NbMoCo6 (P-6m2), platinum-for-cobalt substitution (site 2 of 2), 1-in-18 replacement by r²SCAN => density of states N(E) averaged over approximately EF ± 0.4 eV 0.670 states/eV per atom, DOS spin polarization near EF -15.29 %, total spin moment per cell 9.972 μB, largest local spin magnetic moment μ_spin 0.949 μB
Ti2AlN (P63/mmc), gallium-for-aluminum substitution, doped with 12.5% gallium by TPSS => density of states N(E) averaged over approximately EF ± 0.4 eV 0.441 states/eV per atom
tetragonal Pt2Si, neutral silicon vacancy, 24-atom supercell by GGA-PBE => density of states N(E) averaged over approximately EF ± 0.4 eV 0.295 states/eV per atom
NaScN2I2 (P4/mbm), sulfur-for-iodine substitution, doped with 12.5% sulfur by GGA-PBE => density of states N(E) averaged over approximately EF ± 0.4 eV 0.426 states/eV per atom
A15 Ti3Ir (Pm-3n), hafnium-for-titanium substitution, doped with 8.33% hafnium by GGA-PBEsol => density of states N(E) averaged over approximately EF ± 0.4 eV 1.256 states/eV per atom
ZrV2CN2 (P3m1) by r²SCAN => density of states N(E) averaged over approximately EF ± 0.4 eV 0.633 states/eV per atom
ordered Hf0.5Zr0.25Ti0.25Se2 (P-3m1), bismuth-for-selenium substitution (site 3 of 4), doped with 3.12% bismuth by r2SCAN+D3(BJ) => density of states N(E) averaged over approximately EF ± 0.4 eV 0.201 states/eV per atom
SnO, F substituting for O in a sheet, 25% F by LDA => density of states N(E) averaged over approximately EF ± 0.4 eV 0.388 states/eV per atom